Zr4Sc3CsN8 (space group P3m1, No. 156)
functional: r2SCAN+rVV10
formation energy of a 5 nm particle: -1.800 eV per atom

SiO2 (space group P-1, No. 2)
functional: r2SCAN+rVV10
remark: with most of the surface rearranged
formation energy of a 5 nm particle: -2.887 eV per atom